PBEsol gives LiCaMg2 (P4/mmm) (+3.6% biaxial strain in the (001) plane) (remark: doubtful) an energy relative to the unstrained cell of 8.356 meV/atom.
LDA predicts that PSe (P3̄m1, no. 164) (uniaxial strain ε = +2.25% along [112̄0]) has an energy relative to the unstrained cell of 3.433 meV/atom and a uniaxial stress, positive in tension of 2.575 GPa.
PET-OMat-S (machine-learned potential) predicts that Cs₄HfSnCl₁₂ (R3̄m, no. 166) ((101̄0) plane strained biaxially by +3%) has an energy relative to the unstrained cell of 2.794 meV/atom and a mean in-plane stress, positive in tension of 0.409 GPa.
MACE-MPA-0 (machine-learned potential) gives PbSnO3 (Amm2) (-2% uniaxial strain along [001]) an energy relative to the unstrained cell of 2.715 meV/atom and a uniaxial stress, positive in tension of -3.072 GPa.
Tersoff (force field) predicts that moissanite-6H (SiC) ((0001) plane strained biaxially by +1%) has an energy relative to the unstrained cell of 3.564 meV/atom and a mean in-plane stress, positive in tension of 5.740 GPa.
AM05 predicts that Ga₂CS (R3m, no. 160) (uniaxial strain ε = +1% along [0001]) has an energy relative to the unstrained cell of 0.610 meV/atom and a uniaxial stress, positive in tension of 1.135 GPa.
PBE gives GeSi₂O₆ (C2, no. 5) ((001) plane strained biaxially by +2.4%) an energy relative to the unstrained cell of 3.049 meV/atom and a mean in-plane stress, positive in tension of 1.711 GPa.
MACE-MPA-0 (machine-learned potential) gives HfMoN₂ (P6̄m2, no. 187) (sheared by +2.25% between the [112̄0] and [0001] axes) an energy relative to the unstrained cell of 1.784 meV/atom and a shear stress of 2.296 GPa.
r2SCAN+rVV10 gives ordered Mg₀.₂₅Zn₀.₇₅O (P4̄m2, no. 115) (uniaxially strained by +4.5% along [110], zero transverse strain) an energy relative to the unstrained cell of 12.66 meV/atom and a uniaxial stress, positive in tension of 7.619 GPa.
PET-MAD-S 1.6 (machine-learned potential) gives CoNiCuAl₃ (Amm2, no. 38) (sheared by +3% between the [100] and [001] axes) an energy relative to the unstrained cell of 4.314 meV/atom and a shear stress of 3.850 GPa.
PBE predicts that ordered Sn₀.₅Ge₀.₅O₂ (Cmmm, no. 65) ((001) plane strained biaxially by +2%) has an energy relative to the unstrained cell of 7.164 meV/atom and a mean in-plane stress, positive in tension of 5.250 GPa.
MACE-MPA-0+D3(BJ) (machine-learned potential) gives Zr₃Si₃N₈ (R3, no. 146) (uniaxial strain ε = -0.5% along [0001]) an energy relative to the unstrained cell of 0.198 meV/atom and a uniaxial stress, positive in tension of -1.120 GPa.
PBE predicts that PbSnSSe (Pmm2, no. 25) ((001) plane strained biaxially by -1.5%) has an energy relative to the unstrained cell of 3.892 meV/atom and a mean in-plane stress, positive in tension of -1.393 GPa.
PBE predicts that CuH₂AsO₄ (Pna2₁, no. 33) (uniaxial strain ε = -0.5% along [010]) has an energy relative to the unstrained cell of 0.030 meV/atom and a uniaxial stress, positive in tension of -0.118 GPa.
PET-OMat-S+D3(BJ) (machine-learned potential) predicts that ordered WSe₁.₇₅Te₀.₂₅ (Pm, no. 6) ((001) plane strained biaxially by -1.6%) has an energy relative to the unstrained cell of 7.092 meV/atom and a mean in-plane stress, positive in tension of -3.529 GPa.
PBE+D3 gives CdZn₃S₂Te₂ (Cmm2, no. 35) ((010) plane strained biaxially by -1%) an energy relative to the unstrained cell of 1.456 meV/atom and a mean in-plane stress, positive in tension of -0.888 GPa.
PBE+D3(BJ) predicts that cubic diamond (C) ((001) plane strained biaxially by +2%) has an energy relative to the unstrained cell of 15.60 meV/atom and a mean in-plane stress, positive in tension of 21.64 GPa.
PBEsol gives AgIn (R3̄m, no. 166) ((0001) plane strained biaxially by +1%) (remark: doubtful) an energy relative to the unstrained cell of 1.186 meV/atom.
PET-OMat-S (machine-learned potential) predicts that rutile VO₂ (P4₂/mnm, no. 136) (uniaxially strained by -1.5% along [001], zero transverse strain) (remark: doubtful: it relaxed to a cell whose proportions differ from the given one's by over 8%) has an energy relative to the unstrained cell of 2.700 meV/atom and a uniaxial stress, positive in tension of -5.489 GPa.
PBE predicts that K₂NaGaP₂ (Ibam, no. 72) (uniaxial strain ε = +1.5% along [010]) has an energy relative to the unstrained cell of 0.454 meV/atom and a uniaxial stress, positive in tension of 0.430 GPa.
PBEsol gives Al₂NP (R3m, no. 160) ((0001) plane strained biaxially by +2.4%) an energy relative to the unstrained cell of 10.38 meV/atom and a mean in-plane stress, positive in tension of 4.814 GPa.
SevenNet-l3i5 (machine-learned potential) gives PbHf₃Se₈ (Cmmm, no. 65) (uniaxial strain ε = +0.75% along [010]) an energy relative to the unstrained cell of 0.380 meV/atom and a uniaxial stress, positive in tension of 0.571 GPa.
PBE predicts that beta-NaS (P63/mmc) (-0.5% biaxial strain in the (0001) plane) has an energy relative to the unstrained cell of 0.249 meV/atom and a mean in-plane stress, positive in tension of -0.362 GPa.
PBE predicts that CdBiS2Cl (Pnma) (-1% biaxial strain in the (100) plane) has an energy relative to the unstrained cell of 0.861 meV/atom and a mean in-plane stress, positive in tension of -0.577 GPa.